{"formula": "bilayer of GaSe-type GaInS2 (S-Ga-In-S from the bottom) on GaSe-type GaInS2 (S-In-Ga-S from the bottom) sliding from AbbA BccB to AbbA CaaC stacking", "case": "sites lettered from the bottom, anions in capitals", "xc": "optB86b-vdW", "remark": "not checked against measurements", "shear domain wall energy (Frenkel-Kontorova model) [eV/nm]": 0.694, "tensile DW energy (FK model) [eV/nm]": 1.143, "Frenkel–Kontorova soliton width for a tensile wall [nm]": 5.91}